Computed values

Crystal & Space group & Case & Functional & Remark & Result \\
\hline
Ca$_5$Ag$_4$Zn & - & thin (101)-oriented layer, roughly 7 Å in thickness, corresponding to a {510} face of the cubic parent & HISS+SOC & - & electronic density of states near the Fermi level (within about 0.2 eV) 0.455 states/eV per atom \\
Ag4Cu & - & (0001) film, about 11 Å thick ({111} on the underlying cubic axes), with Au for the outermost Ag & PBEsol & - & electronic density of states near the Fermi level (within about 0.2 eV) 0.293 states/eV per atom \\
MnNi$_2$ & - & thin (001)-oriented layer, ~11 Å thick ({100} of the parent cubic lattice), outermost Mn replaced by Pd & HSE06 & - & electronic density of states near the Fermi level (within about 0.2 eV) 0.220 states/eV per atom; spin polarization around the Fermi energy -23.47 %; max. atomic spin moment m$_s$ 3.878 μB \\
V$_4$SiSb$_2$ & I4/mcm & (101) slab, 6.3 Å slab & r2SCAN & - & electronic density of states near the Fermi level (within about 0.2 eV) 0.850 states/eV per atom \\
V$_2$Pd$_3$ & I4/mmm & (110) slab, 5.7 Å slab & HSE06 & - & electronic density of states near the Fermi level (within about 0.2 eV) 0.685 states/eV per atom \\
SrRh$_2$Ga$_2$ & P4/nmm & (100) slab, 4.3 Å slab & r2SCAN & doubtful & electronic density of states near the Fermi level (within about 0.2 eV) 0.330 states/eV per atom \\
BaHfP$_2$ & R$\bar{3}$m & (11$\bar{2}$0) slab, 5.8 Å slab & PBEsol & - & electronic density of states near the Fermi level (within about 0.2 eV) 0.542 states/eV per atom \\
Ta2Mn & I4/mmm & (001) surface, 9.7 Å film & r2SCAN+rVV10 & - & electronic density of states near the Fermi level (within about 0.2 eV) 0.906 states/eV per atom \\
Ba$_4$GaO & Pmn2$_1$ & (110) slab, 12.4 Å slab & LDA & - & electronic density of states near the Fermi level (within about 0.2 eV) 0.947 states/eV per atom \\
YZr$_3$C$_2$S$_2$ & P3m1 & (11$\bar{2}$0) slab, 3.4 Å slab & PBEsol & - & electronic density of states near the Fermi level (within about 0.2 eV) 0.586 states/eV per atom \\
HfTiSe$_3$Te & Pm & 2D slab, 2-layer slab & LDA & - & electronic density of states near the Fermi level (within about 0.2 eV) 0.255 states/eV per atom \\
Co$_3$Si & Cmcm & (001) slab, 10.9 Å slab & PBEsol & - & electronic density of states near the Fermi level (within about 0.2 eV) 0.947 states/eV per atom; max. atomic spin moment m$_s$ 1.748 μB \\
La$_3$Bi$_2$Te & Immm & (001) slab, 13.8 Å slab & r2SCAN+D3(BJ)-ATM+SOC & - & electronic density of states near the Fermi level (within about 0.2 eV) 0.588 states/eV per atom \\
PtCuGa$_4$ & P4/mmm & - & r2SCAN & - & electronic density of states near the Fermi level (within about 0.2 eV) 0.311 states/eV per atom \\
InGa$_2$Sn & P4/nmm & (101) slab, 8.2 Å slab & HSE06 & - & electronic density of states near the Fermi level (within about 0.2 eV) 0.433 states/eV per atom \\
W$_7$Ag & Cmmm & (010) slab, 8.9 Å slab & vdW-DF3-opt1 & - & electronic density of states near the Fermi level (within about 0.2 eV) 0.737 states/eV per atom \\